Computed values

## Cl on O's site in amorphous Ga2O3, charge -1, as a chloride ion, with two electrons trapped near it, with Cl bonded to Ga at 2.22 Å
r²SCAN results
remark: a learned potential made the glass; the ion has left its site, so it's more like an interstitial near a neutral vacancy
highest harmonic LVM wavenumber of the defect in a rigid host: 320 1/cm
QTAIM charge of that Cl atom: -0.66 e

## interstitial F in amorphous In-Zn-O with an In/Zn atomic ratio of 2/1, charge -1, as a fluoride ion, with F bonded to Zn at 2.05 Å, In at 2.25 Å, Zn at 2.34 Å
r²SCAN results
remark: a learned potential made the glass
highest harmonic LVM wavenumber of the defect in a rigid host: 339 1/cm
QTAIM charge of that F atom: -0.80 e

## substitutional F on the O site in amorphous Ga-Zn-O (Ga:Zn = 2:1), charge +1, as a fluoride ion, with F bonded to Zn at 1.95 Å, Ga at 1.99 Å, Zn at 2.27 Å
r²SCAN results
remark: a learned potential made the glass
highest harmonic LVM wavenumber of the defect in a rigid host: 448 1/cm
QTAIM charge of that F atom: -0.80 e

## nitrogen-on-oxygen substitutional defect in amorphous indium-gallium-zinc oxide (In:Ga:Zn molar ratio of 1:2:1), charge -1, as a nitride ion, with N bonded to Ga at 1.83 Å, Ga at 1.86 Å, In at 2.05 Å
r²SCAN results
remark: a learned potential made the glass
highest harmonic LVM wavenumber of the defect in a rigid host: 789 1/cm
QTAIM charge of that N atom: -1.61 e

## substitutional F on the O site in amorphous In-Ga-O (In:Ga = 1:2), charge -1, as a fluoride ion, with two electrons trapped near it, with F bonded to Ga at 1.88 Å, Ga at 2.12 Å
r²SCAN results
remark: a learned potential made the glass; the ion has left its site, so it's more like an interstitial near a neutral vacancy
highest harmonic LVM wavenumber of the defect in a rigid host: 454 1/cm
QTAIM charge of that F atom: -0.80 e

## Cl on O's site in amorphous In-Ga-Zn oxide (In:Ga:Zn = 1:1:2), charge +1, as a chloride ion, with Cl bonded to Zn at 2.47 Å, In at 2.53 Å, In at 2.60 Å, Zn at 2.67 Å
r²SCAN results
remark: a learned potential made the glass
highest harmonic LVM wavenumber of the defect in a rigid host: 247 1/cm
QTAIM charge of that Cl atom: -0.65 e

## interstitial F in amorphous In-Ga-Zn-O with an In:Ga:Zn atomic ratio of 2:1:3, charge -1, as a fluoride ion, with F bonded to Ga at 2.00 Å, Zn at 2.05 Å, In at 2.37 Å
r²SCAN results
remark: a learned potential made the glass
highest harmonic LVM wavenumber of the defect in a rigid host: 433 1/cm
QTAIM charge of that F atom: -0.81 e

## interstitial F in amorphous In-Ga-Zn-O with an In:Ga:Zn atomic ratio of 5:1:3, charge state -1, fluoride ion, F–In bond lengths 2.16, 2.16 and 2.40 Å
r²SCAN results
remark: a learned potential made the glass
highest harmonic LVM wavenumber of the defect in a rigid host: 420 1/cm
QTAIM charge of that F atom: -0.79 e

## chlorine substituting for oxygen in amorphous InGaZnO₄ generated with a cooling rate of 3 K/ps, charge +1, as a chloride ion, with Cl bonded to In at 2.47 Å, Zn at 2.49 Å
r²SCAN results
remark: a learned potential made the glass
highest harmonic LVM wavenumber of the defect in a rigid host: 286 1/cm
QTAIM charge of that Cl atom: -0.65 e

## N on O's site in amorphous In-Ga oxide (In:Ga = 2:1), charge -1, as a nitride ion, with N bonded to Ga at 1.86 Å, Ga at 1.90 Å, In at 2.19 Å, In at 2.37 Å
r²SCAN results
remark: a learned potential made the glass
highest harmonic LVM wavenumber of the defect in a rigid host: 779 1/cm
QTAIM charge of that N atom: -1.57 e

## substitutional F on the O site in amorphous Ga-Zn-O (Ga:Zn = 1:5), total charge +1, fluoride configuration, first shell of F: Ga/Zn/Zn at 1.88/2.03/2.41 Å
r²SCAN results
remark: a learned potential made the glass
highest harmonic LVM wavenumber of the defect in a rigid host: 460 1/cm
QTAIM charge of that F atom: -0.79 e

## Cl on O's site in amorphous In-Ga-Zn oxide (In:Ga:Zn = 4:2:3), charge -1, as a chloride ion, with two electrons trapped near it, with Cl bonded to In at 2.71 Å, In at 2.75 Å, In at 2.84 Å, In at 2.86 Å, In at 2.91 Å
r²SCAN results
remark: a learned potential made the glass; in a larger cell the conduction band may take its electrons
highest harmonic LVM wavenumber of the defect in a rigid host: 223 1/cm
QTAIM charge of that Cl atom: -0.71 e